{"compound": "NbWMoSe6", "space_group": "P3m1, trigonal", "system": "constrained to the NbWMoS6 lattice", "method": "r²SCAN+rVV10", "elastic constant C33 [GPa]": 133.5, "elastic constant C44 [GPa]": 40.43, "Poisson's ratio (Hill average)": 0.263}
{"compound": "YPt3Ge", "space_group": "P4mm, tetragonal", "method": "HSE", "elastic constant C33 [GPa]": 209.8, "elastic constant C44 [GPa]": 38.83, "Poisson's ratio (Hill average)": 0.318, "longitudinal speed of sound in a polycrystal [km/s]": 3.960, "transverse speed of sound in a polycrystal [km/s]": 2.044, "elastic Debye temperature [K]": 257.4}
{"compound": "MgTaAu6", "space_group": "P4/mmm, tetragonal", "method": "r²SCAN", "elastic constant C33 [GPa]": 163.7, "elastic constant C44 [GPa]": 41.89, "Poisson's ratio (Hill average)": 0.421}
{"compound": "MgGeTeO6", "space_group": "P312", "method": "GGA-PBEsol", "elastic constant C33 [GPa]": 161.2, "elastic constant C44 [GPa]": 55.35, "Poisson's ratio (Hill average)": 0.266, "longitudinal speed of sound in a polycrystal [km/s]": 6.467, "transverse speed of sound in a polycrystal [km/s]": 3.649, "elastic Debye temperature [K]": 545.2}